## ordered Ga$_{0.4}$Al$_{0.6}$P in Cm, neutral point defect V$_{\mathrm{P}}$ (site 4 of 5), 30-atom host supercell, chemical potentials taken from the elemental phases
DFT-LDA results
remark: doubtful: it includes the strain energy of another functional's geometry
energy of formation: 4.2 eV

## Ge1 Mo1 Si1 (100) surface in Pmn2$_{1}$, t$_{film}$ = 6.7 Å
GGA-PBE results
mean density of states in a window of roughly ±0.2 eV centred on E$_{F}$: 0.335 states/eV per atom

## PtS2 in P-3m1, sheet, 3 layers
SCAN results
electron affinity (EA): 4.8 eV

## ordered GaP$_{0.4}$As$_{0.6}$ (010) surface in Cm, t$_{film}$ = 3.9 Å
GGA-PBEsol results
⟨d$_{NN}$⟩: 2.337 Å
z$_{max}$ − z$_{min}$ of the slab's atomic positions: 2.726 Å
shortest interatomic distance: 2.285 Å

## Mo1 S4 Ta1 in P$\bar{3}$m1, neutral point defect S$_{\mathrm{Mo}}$, 36-atom host supercell, chemical potentials taken from the elemental phases
PBE+D3(BJ) results
energy of formation: 5.9 eV

## CsMn2P2 in I4/mmm, (101) surface, 3.6 Å film
GGA-PBEsol results
net magnetic moment μ: 1.3 μB per atom

## WMo3Se4Te4 in P3m1
PBE+D3(BJ) results
unit-cell edge length a: 3.385 Å
length of lattice vector c: 26.45 Å

## cubic ZnS (110) surface, t$_{film}$ = 9.6 Å
GGA-PBE results
surface energy: 0.4 J/m²

## ordered Ta$_{0.5}$Nb$_{0.5}$C in P$\bar{6}$m2
GGA-PBEsol results
heat of formation: -0.4 eV/atom

## SnGe2SiO8 in Pm
optB88-vdW results
harmonic mean of the directional hole effective masses: 1.466 mₑ

## Ge2 Si8 Ta2 W3 in Fmm2, point defect Ga$_{\mathrm{Ge}}$, Ga doping level: 25%
DFT-LDA results
mean density of states in a window of roughly ±0.4 eV centred on E$_{F}$: 0.265 states/eV per atom

## Pt3 S1 Se5 in Cm, point defect P$_{\mathrm{Se}}$ (site 5 of 5), 1/15 substitution
rev-vdW-DF2 results
energy of substitution: 0.2 eV